{"compound": "β-ZrF4(-111) slab", "system": "reaction Zr(HCOO)3* + F* → Zr vacancy + ZrF(HCOO)3(g) at a top Zr atom (originally bonded to 6 F), in-plane supercell area: 1.80 nm2", "method": "HSE06-D3(BJ)//r2SCAN+rVV10", "remark": "not checked against measurements", "energy change on desorption of the etch product [eV]": 3.03}